| crystal | space group | system | method | remark | result |
|---|---|---|---|---|---|
| Te(SH) + H⁺ + 2e⁻ channel in the electron ionization of gas-phase TeH(SH) | - | - | CCSD(T)//ωB97X-D3(BJ) | not checked against measurements | thermochemical threshold at 0 K 16.18 eV |
| monoclinic hafnia | P21/c, no. 14 | hafnium-site rhodium (RhHf), μ_tot(q = +1) = 2 μB, μ_tot(q = 0) = 1 μB | HSE06 + one-dimensional multiphonon theory | the spin is unsure; the host also self-traps holes; such values missed their lab check badly, and real capture can be far faster | hole capture cross section by direct multiphonon emission at 300 K for the defect in charge state 0 4.6e-16 cm²; hole capture cross section by direct multiphonon emission at 150 K for the defect in charge state 0 6.3e-16 cm²; hole capture cross section by direct multiphonon emission at 450 K for the defect in charge state 0 3.8e-16 cm²; direct multiphonon hole capture coefficient at 300 K for the defect in charge state 0 3.1e-09 cm³/s; local Arrhenius activation energy of the cross-section for capturing a hole at charge 0, near 300 K -0.01 eV |
| aqueous conversion of [Fe(C2H7NO)(H2O)4]²⁺ (octahedral, quintet, ligand bound by 1 alcohol OH and 1 amine N, protonated at coordinated alcohol O) to [Fe(C2H7NO)(H2O)5]²⁺ (octahedral, quintet, ligand bound by 1 alcohol OH, protonated at coordinated alcohol O) | - | balanced by liquid water; ligand, in any protonation state: ethanolamine | LC-ωPBE-D3(BJ)/SMD//B3LYP-D4 with no outer waters | not checked against measurements | standard free energy change ΔG° at 25 °C 28.4 kJ/mol |
| Si(100)-2×1 fully covered by Br-Si-Si-Br dimers | - | one impact of a neutral 25 eV Ar atom, incident along the normal, on a line that passes 0.53 Å from Si 2.5 Å below the top and 1.39 Å from Si 3.8 Å below the top, slab at 0 K, depths below the host's highest atom, negative above it | r2SCAN molecular dynamics | one trajectory, not a mean | instantaneous slab kinetic energy (t = 37.9 fs) 0.74 eV; instantaneous slab kinetic energy (t = 44.1 fs) 0.86 eV; instantaneous slab kinetic energy (t = 64.2 fs) 5.45 eV; instantaneous slab kinetic energy (t = 86.2 fs) 13.19 eV; instantaneous slab kinetic energy (t = 239.2 fs) 7.65 eV; instantaneous slab kinetic energy (t = 356.8 fs) 5.33 eV |
| BH2 adsorbed on Ir(211) | - | - | RPBE//rev-vdW-DF2 | the same calculation in rev-vdW-DF2 missed its lab check; some starts fell apart, so it may be short-lived | formation energy (reference species: BH3(g), H2(g)) -2.01 eV |
| amorphous mixed oxide of indium, gallium and zinc in the atomic proportions 1:1:2 | - | H atom (neighbours Ga at 1.66 Å (which has 4 O), In at 2.17 Å (4 O); nearest O at 2.38 and 2.51 Å) at an O vacancy holding one H (charge 0; as H on metal; the missing O was bonded to 2 Ga and 1 Zn; nearest metals Ga at 1.9 Å, Zn at 2.5 Å, Ga at 2.7 Å, Zn at 3.1 Å and Zn at 3.2 Å) | HSE06 on r2SCAN geometries | not checked against measurements; a learned potential made the glass; this form is never the stable one in HSE06 | A_iso(¹H) 13.2 MHz; principal value of A(¹H) with the smallest magnitude 11.2 MHz; ¹H hyperfine interaction along the principal axis of second-strongest coupling 11.3 MHz; largest-magnitude principal value of the ¹H hyperfine tensor 17.0 MHz |
| pre-reaction complex of the gas-phase protolysis GaF3 + N2H4 → Ga(NH2NH)F2 + HF | - | spin-zero state | ωB97X-D3(BJ) | - | d(H–F) for the bond formed by the reaction 2.14 Å; Mayer bond order of the H–F bond formed in the reaction 0.04 |
| Ir6 cluster on freestanding monolayer MoS2 with one in 16 top S atoms missing | - | lowest-lying isomer found, unreacted with the support | HSE06+D3(BJ)//r2SCAN+rVV10 | the same calculation in r2SCAN+rVV10 missed its lab check | binding energy per atom relative to free atoms (positive = bound) 4.98 eV |
| InGaZnO4 with an amorphous structure | - | reaction Ga-O + H2 → Ga-H + H-O of one molecule with one Ga-O bond, lowest of all such bonds tested | r2SCAN on r2SCAN+rVV10 geometries | barely checked against measurements; a learned potential made the glass; probably about 0.2 eV too low, to judge by coupled cluster on molecules; the search is unsure in glasses with a metal; reducing the cations instead may be far more favourable; the attacked bond doesn't fully break | transition-state energy relative to the gas-phase molecule and pristine glass 1.11 eV |
| anatase TiO2:Pb (1 Pb replacing Ti, 1 O vacancy, 16-formula-unit cell) | - | most stable configuration found, fully relaxed, Pm symmetry, ideal anatase axes, a ≤ b | r2SCAN+rVV10 | not checked against measurements | lattice parameter a 3.774 Å; unit-cell dimension b 3.786 Å; lattice parameter c 9.640 Å; formula-unit volume 34.43 Å^3; maximum lattice angle deviation from 90° 1.0 ° |
| monoclinic zirconium dioxide | P21/c, no. 14 | zirconium-site aluminum (AlZr), charge 0, spin 1/2, about C1 symmetry, nucleus: Zr with 7 O at 2.05 to 2.32 Å, 2.32 Å from the atom with the most spin | DD-PBE0 on HSE06 geometries | a lower, rearranged state exists; the isotropic part is numerically unsure by about 3 MHz; the isotropic part lacks core polarization | ⁹¹Zr isotropic hyperfine coupling constant 8.17 MHz |
| a shorted capacitor of wurtzite AlN (0001) between CoAl(110) electrodes | - | 8 cation planes thick, CsCl-type CoAl strained to fit the film, abrupt single-domain model, planes counted from the interface that the polarization points away from | r2SCAN+rVV10 | not checked against measurements | out-of-plane polar off-centering of cations relative to anions in cation plane 7 0.60 Å; out-of-plane polar off-centering of cations relative to anions in cation plane 8 0.63 Å |
| Zn single atom + V_Se(top) in free-standing GaSe monolayer | - | - | rev-vdW-DF2 on r2SCAN+rVV10 geometries | not checked against measurements; a trap on the path costs more to leave; from below, a trap on the path costs more to leave | through-sheet diffusion barrier from above, starting at the landing site 1.16 eV; out-of-plane diffusion barrier across the sheet from the bottom side, from the landing site 1.04 eV |
| clean (100) surface of TiN | - | reaction [C4H9S]* + ZrCl4 → Cl* + [C4H9S]ZrCl3* at a full inhibitor layer of butanethiol (bound by BuSH → C4H9S* + ½ H2; 5.6 per nm²), less one molecule per cell,, cell footprint 1.78 nm² | r2SCAN+rVV10 | not checked against measurements; from a constrained structure, not a true saddle; its electronic state is in doubt; the reference layer relaxed to a lower form | transition-state energy relative to the adsorbed state 1.03 eV |
| Gd-doped monoclinic ZrO2 (P21/c) with Gd on 12.5% of cation sites and charge-compensating vacancies on 3.12% of O sites | - | lattice-matched to the polar phase's (001) plane under 0% biaxial strain, own minimum-energy orientation, cation disorder from a single Zr28Gd4O62 SQS | HSE06 on r2SCAN+rVV10 geometries | not checked against measurements; 4f levels left out | calculated band gap (counting any defect levels) 5.12 eV |
| O at the Ta-terminated Cu(111)/B1-TaN(111) coincidence interface | - | solute coverage 1 atom per 0.72 nm², 13:9 coincidence cell, 13.9° rotation, TaN strained -2.3% and -2.3% | r2SCAN | not checked against measurements; an idealized interface, with no sites tried inside the TaN; the partner has distorted; the conductor would break within itself first | E_seg^FS, interstitial solute from bulk Cu to the TaN fracture surface (negative = bound) -5.70 eV |
| tetragonal (P42/nmc) Hf0.5Zr0.5O2 doped with 9.38 at.% Ge (cation basis) | - | cell and ions relaxed to zero stress, single Zr15Hf14Ge3O64 SQS cell | HSE06 on r2SCAN+rVV10 geometries | not checked against measurements | highest occupied level relative to that of the polar Pca2_1 phase, aligned at the anions -0.05 eV; ΔE_CBM vs polar Pca21 phase (anion alignment) 0.19 eV |
| GeS2 with an amorphous structure | - | one H2 molecule, in the ring of 9 Ge and 9 S forming one cell's limiting constriction, whose centre lies 2.64 Å from the nearest atom of the undistorted network, shortest contact 2.81 Å for H···S | r2SCAN on r2SCAN+rVV10 geometries | not checked against measurements; a learned potential made the glass; one of the path's saddles is unconfirmed, so the barrier may be too low | energy barrier for permeation from the gas phase to the highest saddle point on the most favourable path through the glass 0.21 eV; ETS − E_min for diffusion (TS: highest point of the easiest path through the glass, min: lowest-energy site) 0.23 eV |
| amorphous In-Ga-Zn oxide (In:Ga:Zn = 3:1:1) | - | random atom, defect-free | LAK ΔSCF on r2SCAN geometries | not checked against measurements; a learned potential made the glass | mean In 3d core-level binding-energy shift over 8 sites (relative to the In mean in the defect-free film) 0.00 eV; XPS binding-energy shift of In 3d from the indium average in the defect-free film (lowest value among 8 sites) -0.38 eV; In 3d chemical shift with respect to the average In 3d binding energy in the defect-free film, highest of 8 sites 0.45 eV; 1σ width of the In 3d core-level shift (CLS) distribution for 8 sites 0.29 eV; site-averaged In 3d CLS in 5-fold oxygen coordination (4 sites, site BE minus mean In BE in the defect-free film) 0.15 eV; site-averaged In 3d CLS in 6-fold oxygen coordination (4 sites, site BE minus mean In BE in the defect-free film) -0.14 eV |
| the aqueous equilibrium [SbCl3(OH)]⁻ + H2O ⇌ [SbCl3(OH)2]²⁻ + H⁺ | - | - | ωB97M-V/SMD//B3LYP-D4 with 12 explicit outer waters plus a DLPNO-CCSD(T) correction found without them | the same calculation in ωB97M-V/SMD missed its lab check; the method's mean absolute error on like measurements is 1.9 log units; a species often fell apart among outer waters | acid dissociation exponent at 25 °C 2.8 |
| free-standing (10-11) film of 2 cation layers cut from hexagonal (P-3m1) La2O3 | - | indexed with a = 3.9 Å, b = 3.9 Å, c = 6.1 Å, no adsorbates | one-shot HSE06 on r2SCAN+rVV10 orbitals and geometries | not checked against measurements; the film left that phase as it relaxed, and what it became depends on the search | slab energy in excess of the bulk crystal divided by the total area of both surfaces 0.644 J m-2; energy relative to the bulk hexagonal (P-3m1) phase 549.4 meV per cation |
| otherwise uncovered Si(001)-2×1 surface, one C atom buried just below the reacting site | - | reaction SiH3* → SiH2* + H* (decomposition of an adsorbed fragment; the group's H moves to a surface Si atom that is three or more bonds from its site, and its Si atom bonds to a surface Si atom that is two bonds from its site) at the two atoms of one dimer (Si-SiH3 and Si-H), cell cross-section 2.36 nm² parallel to the surface | transition-state theory on r2SCAN+rVV10 | this method missed its lab check on barriers; a state with two lone dangling bonds may have a lower, spin-polarized form; the path was followed in a higher electronic state | log10 k (k in s⁻¹) at 400 °C 5.2; log10 k (k in s⁻¹) at 600 °C 6.7; log10 k (k in s⁻¹) at 800 °C 7.7; log10 k (k in s⁻¹) at 1000 °C 8.4 |
| monoclinic (P21/c) Hf0.5Zr0.5O2 with Ge on 25% of the cation sites | - | stress-free, one quasi-random Hf12Zr12Ge8O64 cell | PBEsol | not checked against measurements; the monoclinic phase is strongly distorted | ε∞ (mean) 5.06 |
| amorphous mixed oxide of indium, gallium and zinc in the atomic proportions 2:3:1 | - | O atom (of a hydroxyl; neighbours Ga at 2.00 Å (which has 4 O), In at 2.28 Å (5 O), Zn at 2.37 Å (5 O); H at 0.974 Å; 0.97 Å from the defect) at interstitial H (charge +1; as a hydroxyl; nearest metals Ga at 2.4 Å, Zn at 2.8 Å, In at 2.8 Å, In at 3.4 Å and In at 3.5 Å) | HSE06 on r2SCAN geometries | such values missed their lab check; a learned potential made the glass; the sign means little, as η is near 1 | ¹⁷O quadrupolar coupling constant C_Q -5.90 MHz; quadrupolar asymmetry parameter ηQ 0.92 |
| α-quartz SiO2 | P3221 | B on Si's site next to interstitial F, charge -1, spin 1/2, about C1 symmetry, nucleus: O with 2 Si at 1.66 to 1.84 Å, part of the defect and with the most spin | r2SCAN on HSE06 geometries | the sign means little, as η is near 1 | ¹⁷O quadrupole coupling constant -7.72 MHz |
| pristine Cu(111) | - | C atom (bonded to H, C and N; 3.0 Å above the adsorbate-free surface's top heavy atom) of intact adsorbed imidazole, 1.14 nm⁻² coverage | r2SCAN ΔSCF on r2SCAN+rVV10 geometries | not checked against measurements | initial-state part of the C 1s shift (relative to C bonded to H, C and N in gaseous imidazole, 1.37 and 1.37 Å from its heavy neighbours, after adding the adsorbate-free surface's work function) 2.13 eV |
| Al3Ti | I4/mmm | free-standing 1.14 nm thick (112) film, D022 structure, 5 atomic layers, 300 K, current along [1-10] | RPBE on rescaled r2SCAN geometries | not checked against measurements; functionals differ widely on its moments | Sharvin conductance per unit width with EF shifted by -0.2 eV 6.70 G₀/nm; Sharvin conductance per unit width with EF shifted by -0.1 eV 5.46 G₀/nm; Sharvin conductance per unit width with EF shifted by +0.1 eV 4.96 G₀/nm; Sharvin conductance per unit width with EF shifted by +0.2 eV 5.00 G₀/nm |
| CH3CH_ads → CH2CH_ads + H_ads on silicon-terminated tetragonal WSi2(112) | - | - | optB88-vdW//rev-vdW-DF2 | the same calculation in rev-vdW-DF2 missed its lab check; the surface itself rearranges | activation energy from the adsorbed reactant 1.14 eV |
| the aqueous cleavage of the Si-Ge bond of SiH(OH)2-GeH3 (a cluster model of SiGe) by water | - | 3 further explicit waters, in pure water, associative path | ωB97M-V/C-PCM//B3LYP-D4 | this method missed its lab check; in ωB97M-V/SMD it lies below a neighboring minimum, so is no barrier from that side | ΔG‡(TS1) vs. separated reactants (Si–O formation, 25 °C) 54.8 kJ/mol; free energy of the H-transfer transition state TS3 relative to the isolated reactants at 25 °C 77.3 kJ/mol; ΔG(TS4) vs. separated reactants (H transfer, 25 °C) 44.0 kJ/mol |
| β-Si3N4 | P63/m | interstitial O | r2SCAN | the spin is unsure; a lower state may be missing | number of unpaired spins in charge state +1 1; number of unpaired spins in charge state 0 0.0; number of unpaired spins in charge state -1 1; number of unpaired spins in charge state -2 0.0; on-site magnetic moment of O in the +1 charge state, integrated over the PAW sphere 0.16 μB; on-site magnetic moment of O in the -1 charge state, integrated over the PAW sphere 0.62 μB |
| α-aluminum oxide | R-3c, no. 167 | aluminum-site copper (CuAl), charge -2, atom: O with 3 Al at 1.78 to 1.87 Å and 1 Cu at 1.93 Å, 1.9 Å from the defect | PBEsol ΔSCF on r2SCAN geometries | such values missed their lab check | O 1s core-level binding energy shift from the defect-free crystal -1.31 eV |
| gas-phase dissociative ionization e⁻ + Zr(NH2)2(NMe2)2 → Zr(NH2)(NMe2)2 + NH2⁺ + 2 e⁻ | - | - | PBE0-D3(BJ)//ωB97X-D3(BJ) | not checked against measurements | thermochemical threshold at 0 K 15.18 eV |